Compound, Space group, Case, Functional, Remark, Result, measured
monoclinic Ga9Mn3Y, C2/m, -, r2SCAN, -, net moment 0.67 μB per atom, -
Cu3Au-type SnPt3, -, +2% [111] uniaxial strain, HSE06, -, calculated band gap 0.00 eV, -
tetragonal In3AuP2Te2, P-4m2, -, PBE0, "doubtful: the run may have ended in a false, metastable or unconverged electronic or spin state", calculated band gap 0.00 eV, -
tetragonal SnHgBeSe4, I-4, -, r2SCAN, -, elastic constant C13 34.18 GPa; elastic constant C33 57.01 GPa; elastic constant C44 28.79 GPa; Poisson's ratio (Hill average) 0.287; longitudinal speed of sound in a polycrystal 3.361 km/s; transverse speed of sound in a polycrystal 1.838 km/s, -
rhombohedral elemental antimony, R-3m, [11-20]–[0001] shear strain: +4.5%, PBEsol+D3(BJ), -, calculated band gap 0.00 eV, unstrained Sb (amorphous): band gap = 0.1 eV
trigonal Pb2BO3Br, P321, -, HSE06, -, energy of formation -1.72 eV per atom, -
tetragonal In5IrHf, P4/mmm, -, vdW-DF-C09, -, density of states within about 0.2 eV of the Fermi level 0.450 states/eV per atom, -
hexagonal Ta2WSe6, P-6m2, -, TM, -, density of states within about 0.2 eV of the Fermi level 0.556 states/eV per atom, -